formula  space group  case  functional  result
HfCo2NiGe2  P-4m2  at the lattice parameters of HfPd2NiGe2  MS1  density of states within about 0.2 eV of the Fermi level 0.662 states/eV per atom; spin polarisation near the Fermi level -0.89 %; largest spin moment on one atom 1.452 μB
C6H2F2N2O  P212121  -  HSE06+D3(BJ)  calculated band gap 3.22 eV